First-principles data

Calculations on the scission of the Si-N bond of Si(NH2)2F-NHSiH3 (a Si3N4 model cluster) by OH⁻ in aqueous solution (associative pathway, 3 additional explicit waters, etchant concentration 1 mol/L) with LC-ωPBE-D3(BJ)/SMD//B3LYP-D4 (remark: this method missed its lab check; the change with temperature is unreliable; ωB97M-V's Si-N barriers are far below those from measured etch rates) yield a log10 of the pseudo-first-order Eyring rate constant per bond in s⁻¹ at 80 °C and 1 mol/L etchant of 2.8.
Calculations on the aqueous cleavage of the Si-C bond of Si(OSiH3)(OH)2-CH3 (a cluster model of a low-k organosilicate) by HF (3 further explicit waters, etchant at 1 mol/L, associative path) with LC-ωPBE-D3(BJ)/SMD//B3LYP-D4 (remark: this method missed its lab check; the change with temperature is unreliable) yield a log10 of the pseudo-first-order Eyring rate constant per bond in s⁻¹ at 80 °C and 1 mol/L etchant of -12.9.
Calculations on the Si–O bond-breaking step in the wet etching of SiO2 (modeled by the Si(OSiH3)2F-OSiH3 cluster) by aqueous HF with HCl (with 3 extra water molecules treated explicitly, 1 mol L⁻¹ preassembled etchant, via an associative pathway) with ωB97M-V/C-PCM//B3LYP-D4 (remark: this method missed its lab check; the change with temperature is unreliable) yield a log10(k_Eyring/s⁻¹) per bond at 80 °C with 1 mol/L pre-associated etchant of 0.1.
With PBE0-D3(BJ)/SMD//B3LYP-D4, we obtain for the aqueous cleavage of the Ge-N bond of Ge(OH)3-NHGeH3 (a cluster model of germanium oxynitride) by HF (3 further explicit waters, etchant at 1 mol/L, associative path) (remark: this method missed its lab check; the change with temperature is unreliable) a log10 of the pseudo-first-order Eyring rate constant per bond in s⁻¹ at 80 °C and 1 mol/L etchant of 7.2.
With r²SCAN-D4/SMD//B3LYP-D4, we obtain for the breaking of the Si-Ge bond in a cluster model of SiGe, Si(GeH3)F2-GeH3, on reaction with HF2⁻ in the aqueous phase (associative pathway, 3 additional explicit waters, etchant concentration 1 mol/L) (remark: this method missed its lab check; the change with temperature is unreliable; B3LYP-D4 and ωB97M-V disagree, so the saddle may be misplaced; ωB97M-V's barriers for Ge and SiGe are far above those from measured etch rates) a log10 of the pseudo-first-order Eyring rate constant per bond in s⁻¹ at 80 °C and 1 mol/L etchant of 6.7.
Calculations on the aqueous cleavage of the Si-Si bond of SiH(OH)-SiH2 in the ring SiH(OH)(SiH2)4 (a cluster model of amorphous silicon) by F⁻ (associative pathway, 3 additional explicit waters, etchant concentration 1 mol/L) with ωB97M-V/C-PCM//B3LYP-D4 (remark: this method missed its lab check; the change with temperature is unreliable) yield a log10 of the pseudo-first-order Eyring rate constant per bond in s⁻¹ at 80 °C and 1 mol/L etchant of 6.5.
Calculations on the reaction GeHF2-GeH3 + HF2⁻ (Ge-Ge cleavage, aqueous, Ge cluster model) (associative pathway, 3 additional explicit waters, etchant concentration 1 mol/L) with ωB97M-V/C-PCM//B3LYP-D4 (remark: this method missed its lab check; the change with temperature is unreliable; B3LYP-D4 and ωB97M-V disagree, so the saddle may be misplaced; ωB97M-V's barriers for Ge and SiGe are far above those from measured etch rates) yield a log10 of the pseudo-first-order Eyring rate constant per bond in s⁻¹ at 80 °C and 1 mol/L etchant of -7.7.
Calculations on the aqueous cleavage of the Si-O bond of Si(CH3)(OH)2-OSiH3 (a cluster model of a low-k organosilicate) by OH⁻ (3 further explicit waters, etchant at 1 mol/L, associative path) with LC-ωPBE-D3(BJ)/SMD//B3LYP-D4 (remark: this method missed its lab check; the change with temperature is unreliable) yield a log10 of the pseudo-first-order Eyring rate constant per bond in s⁻¹ at 80 °C and 1 mol/L etchant of 2.4.